DFT results

Crystal & Symmetry & System & Method & Result \\
\hline
Ni$_2$CoHf$_2$Si$_4$ & P3m1 & neutral missing Ni atom (7-fold site), 36-atom cell, from the pure elements & r²SCAN & energy of formation 1.97 eV \\
Cs2PtF4Cl2 & I4/mmm & (100) surface, 7.0 Å film & HSE12 & ionization potential (IP) 8.20 eV \\